DFT results

| crystal | symmetry | system | theory | remark | total reaction energy per atom removed [eV] |
|---|---|---|---|---|---|
| ZrF₄(s) | C2/c | etch reaction ZrF4(s) + THF(g) → ZrF4(THF)(g) | ωB97M-V//r2SCAN+rVV10 | only r2SCAN+rVV10 has a lab check's verdict | 1.58 |
| MgCl₂(s) | R-3m | etch reaction MgCl2(s) + 2 CO(g) → MgCl2(CO)2(g) | RPBE//r2SCAN+rVV10 | only r2SCAN+rVV10 has a lab check's verdict | 0.94 |
| (10-14) NiCl₂ surface | - | reaction Ni* + 2 Cl* + 2 C2H6(g) → Ni vacancy + Ni(C2H5)2(g) + 2 HCl(g) at a top Ni atom (originally bonded to 5 Cl), 1.44 nm² cell | rev-vdW-DF2//r2SCAN+rVV10 | r2SCAN+rVV10 missed its lab check on which materials etch; its electronic state is in doubt | 5.13 |
| fluorinated monoclinic HfO₂(-111) surface at a F coverage of 18.3 nm⁻² | - | reaction Hf* + 4 F* + 2 HNMe2(g) → Hf vacancy + HfF2(NMe2)2(g) + 2 HF(g) at a top Hf atom (originally bonded to already come out onto the surface, 6.3 Å from its site, and has 6 F), in a rebuilt form of the surface, 1.31 nm² cell | RPBE//r2SCAN+rVV10 | r2SCAN+rVV10 missed its lab check on which materials etch; the surface has many rebuilt forms, and lower ones may exist; the surface is metastable, as it has a lower form | 3.48 |
| SnF₄(s) | I4/mmm | etch reaction SnF4(s) + 2 HCl(g) → SnF2Cl2(g) + 2 HF(g) | rev-vdW-DF2//r2SCAN+rVV10 | only r2SCAN+rVV10 has a lab check's verdict | 0.67 |
| YF₃(s) | Pnma | etch reaction YF3(s) + 3 Hacac(g) → Y(acac)3(g) + 3 HF(g) | ωB97M-V//r2SCAN+rVV10 | only r2SCAN+rVV10 has a lab check's verdict | 3.19 |
| bulk Co | P63/mmc | etch reaction Co(s) + 2 HCl(g) + NH3(g) → CoCl2(NH3)(g) + H2(g) | RPBE//r2SCAN+rVV10 | only r2SCAN+rVV10 has a lab check's verdict | 0.01 |
| ZrF₄ (β polymorph), (100) surface | - | reaction Zr* + 4 F* + 4 C2H6(g) → Zr vacancy + Zr(C2H5)4(g) + 4 HF(g) at a top Zr atom (originally bonded to 6 F), 1.54 nm² cell | rev-vdW-DF2//r2SCAN+rVV10 | r2SCAN+rVV10 missed its lab check on which materials etch | 12.66 |